Calculated properties

r2SCAN+rVV10 run on Pm-3m TbZn(110) on C2/m CuAl(11-2) finished: work of separation = 2.71 J/m^2, shortest nearest-neighbor distance across the interface = 2.49 angstrom, contact potential difference = -0.731 eV
r2SCAN+rVV10 run on cubic BaSnO3(100) on top of orthorhombic CsO(011) finished: work of separation = 0.574 J/m^2, shortest nearest-neighbor distance across the interface = 3.03 angstrom, interface dipole Δ = 2.44 eV
r2SCAN+rVV10 run on tetragonal CrO2(101) on top of tetragonal Ti5Se4(110) finished: work of separation = 2.70 J/m^2, shortest nearest-neighbor distance across the interface = 1.76 angstrom, contact potential difference = 2.39 eV
r2SCAN+rVV10 run on tetragonal MoO2(101) on top of fcc Cu(110), coincidence cell 3 finished: work of separation = 1.98 J/m^2, shortest nearest-neighbor distance across the interface = 1.87 angstrom
r2SCAN+rVV10 run on orthorhombic Sr2Ge(010) on top of SnSe(100) (Pnma) finished: work of separation = 1.08 J/m^2, shortest nearest-neighbor distance across the interface = 2.66 angstrom, interface dipole Δ = -1.04 eV
r2SCAN+rVV10 run on cubic Y3Al5O12(110) on top of rock-salt CdO(100) finished: work of separation = 1.94 J/m^2, shortest nearest-neighbor distance across the interface = 1.78 angstrom, interface dipole Δ = 0.191 eV
r2SCAN+rVV10 run on R-3m KNdTe2(10-14) on Fd-3m Si(110) finished: work of separation = 0.742 J/m^2, shortest nearest-neighbor distance across the interface = 2.58 angstrom, interface dipole Δ = -0.922 eV
r2SCAN+rVV10 run on rock-salt TbAs(100) on top of monoclinic TiO(20-1) finished: work of separation = 1.52 J/m^2, shortest nearest-neighbor distance across the interface = 2.40 angstrom, contact potential difference = 1.19 eV
r2SCAN+rVV10 run on hexagonal BaAgP(10-12) on top of monoclinic SrGa4O7(100) finished: work of separation = 1.75 J/m^2, shortest nearest-neighbor distance across the interface = 1.86 angstrom, interface dipole Δ = -1.36 eV
r2SCAN+rVV10 run on bcc Na(110) on top of orthorhombic AlInN2(010) [wurtzite (10-10)] (remark: this method failed a lab check: work of separation) finished: work of separation = 1.37 J/m^2
r2SCAN+rVV10 run on cubic Xe(111) on top of monoclinic TaON(100) finished: work of separation = 0.208 J/m^2, shortest nearest-neighbor distance across the interface = 3.37 angstrom, interface dipole Δ = -0.364 eV
r2SCAN+rVV10 run on cubic CdS(110) on top of marcasite-type OsSb2(010) finished: work of separation = 0.986 J/m^2, shortest nearest-neighbor distance across the interface = 2.55 angstrom, interface dipole Δ = 0.0700 eV
r2SCAN+rVV10 run on I4/mmm Pt2Si(101) on I4/mmm TiAl3(101) finished: work of separation = 3.65 J/m^2, shortest nearest-neighbor distance across the interface = 2.38 angstrom, contact potential difference = 0.513 eV
r2SCAN+rVV10 run on cubic Si(100) on top of perovskite YScO3(100), coincidence cell 3 finished: work of separation = 1.61 J/m^2, shortest nearest-neighbor distance across the interface = 1.71 angstrom, interface dipole Δ = 1.91 eV
r2SCAN+rVV10 run on Pnnm CrB4(100) on Fm-3m Rh2P(100), fit 3 finished: work of separation = 5.46 J/m^2, shortest nearest-neighbor distance across the interface = 2.11 angstrom, contact potential difference = 0.989 eV
r2SCAN+rVV10 run on P-4m2 Si3Ge(112) [diamond structure (110)] on F-43m CdSe(110) finished: work of separation = 1.21 J/m^2, shortest nearest-neighbor distance across the interface = 2.32 angstrom, interface dipole Δ = 0.749 eV